First-principles data

Sc3In2N5 (010) [Immm] (6.8 Å thick film) was studied in PET-MAD-S 1.6 (machine-learned potential), where its surface energy equals 1.19 J/m².

Within DFT (PBE), the (11-20) surface of ScZnInO4 [R3m] (6.8 Å film) (remark: doubtful: it includes the strain energy of another functional's geometry) is found to have a surface energy of 1.13 J/m².

Within revPBE, BaFe2PAs (100) [I4mm] (7.8 Å thick film) (remark: doubtful: it includes the strain energy of another functional's geometry) is found to have a surface energy of 1.22 J/m².

Within PET-OMat-S (machine-learned potential), PdNi2 (010) [Immm] (5.3 Å thick film) is found to have a surface energy of 2.04 J/m².

fcc gold (001) (10.2 Å thick film) was studied in DFT (PBE) (remark: doubtful: it includes the strain energy of another functional's geometry), where its surface energy equals 1.17 J/m². When Au (Fm-3m) is measured, the mean surface energy is 1.4 J/m² (solid-vapor).

Within DFT (PBEsol), the (100) surface of Ni3Fe [Pmmn] (4.0 Å film) is found to have a surface energy of 2.33 J/m².

Within r2SCAN meta-GGA, the (010) surface of TaNbP2 [Pmm2] (8.3 Å film) is found to have a surface energy of 2.84 J/m².

HfTaNbC3 (010) [Imm2] (4.5 Å thick film) was studied in DFT (PBE) (remark: doubtful: it includes the strain energy of another functional's geometry), where its surface energy equals 1.85 J/m².